Calculated properties

With mBJ, we obtain for CaMgSbH in P4/nmm a directional harmonic mean hole mass ⟨1/mh*⟩⁻¹ of 0.487 m0.
With HSE06, we obtain for SrCaZnTe3 in Cmcm a directional harmonic mean hole mass ⟨1/mh*⟩⁻¹ of 0.437 m0 and a highest Gamma-point phonon wavenumber of the calculated cell of 201.0 cm⁻¹.
Calculations on BaMgAu2V2O8 in P-3 with r2SCAN yield a directional harmonic mean hole mass ⟨1/mh*⟩⁻¹ of 1.396 m0.
Calculations on Sr4SbPBr2 in I-4m2 with GLLB-SC yield a directional harmonic mean hole mass ⟨1/mh*⟩⁻¹ of 0.792 m0.
With r2SCAN, we obtain for Sr2ThLi2Se5 in C2/m a directional harmonic mean hole mass ⟨1/mh*⟩⁻¹ of 0.606 m0.
With PBEsol, we obtain for CaCd2Zn2Se5 in R3m a directional harmonic mean hole mass ⟨1/mh*⟩⁻¹ of 0.288 m0.
Calculations on Ba2SrS3 in Immm with PBEsol yield a directional harmonic mean hole mass ⟨1/mh*⟩⁻¹ of 0.537 m0, a VRH shear modulus G of 28.06 GPa, a Hill-averaged Young's modulus of 70.52 GPa, a VRH Poisson's ratio of 0.256 and an isotropic aggregate VP of 4.511 km/s.
Calculations on BeZnHgTe3 in Cc with PBEsol yield a directional harmonic mean hole mass ⟨1/mh*⟩⁻¹ of 0.219 m0, a VRH shear modulus G of 24.17 GPa, a Hill-averaged Young's modulus of 62.47 GPa, a VRH Poisson's ratio of 0.292 and an isotropic aggregate VP of 3.529 km/s.
With r2SCAN+D3(BJ), we obtain for ZrSe2I2 in C2/m a directional harmonic mean hole mass ⟨1/mh*⟩⁻¹ of 1.547 m0.
Calculations on LiAgZnSiSe4 in I-4 with r2SCAN-L yield a directional harmonic mean hole mass ⟨1/mh*⟩⁻¹ of 0.933 m0.
With r2SCAN, we obtain for tin nitride in R-3m a directional harmonic mean hole mass ⟨1/mh*⟩⁻¹ of 0.116 m0.
Calculations on Sr2B2S5 in P1 with TASK yield a directional harmonic mean hole mass ⟨1/mh*⟩⁻¹ of 1.046 m0.
With PBEsol, we obtain for Ba2Ti3O8 in C2/m a directional harmonic mean hole mass ⟨1/mh*⟩⁻¹ of 1.909 m0 and a highest Gamma-point phonon wavenumber of the calculated cell of 677.8 cm⁻¹.
With LDA, we obtain for SrLa2SnO6 in R3 a directional harmonic mean hole mass ⟨1/mh*⟩⁻¹ of 1.587 m0.
With PBEsol, we obtain for zinc tantalate in C2 a directional harmonic mean hole mass ⟨1/mh*⟩⁻¹ of 1.944 m0, a VRH shear modulus G of 54.09 GPa, a Hill-averaged Young's modulus of 139.2 GPa, a highest Gamma-point phonon wavenumber of the calculated cell of 870.0 cm⁻¹, a VRH Poisson's ratio of 0.286 and an isotropic aggregate VP of 4.807 km/s.
Calculations on AlScGe2O7 in C2 with r2SCAN yield a directional harmonic mean hole mass ⟨1/mh*⟩⁻¹ of 3.432 m0.